Simulation summary

trigonal MoSi3C4 [P3m1] by r2SCAN => cell volume per atom 11.0 Å^3/atom
CoAg [P-6m2] by r2SCAN => net magnetization 0.93 Bohr magnetons per atom
InGaAl2Sb4 [Pmm2], at 1 GPa by PBEsol => lattice parameter along the a axis 4.387 angstrom, cell parameter along the b axis 8.791 angstrom, unit-cell edge length c 6.176 angstrom, ρ 5.058 g/cc, mean nearest-neighbour distance 2.659 angstrom, minimum first-shell coordination distance d_min of Sb 2.628 angstrom
orthorhombic WNbO5 [Pmc21] by PET-OMAD-S (machine-learned potential) => lowest Γ-point phonon frequency excluding acoustic modes (imaginary reported as negative) 57.72 cm⁻¹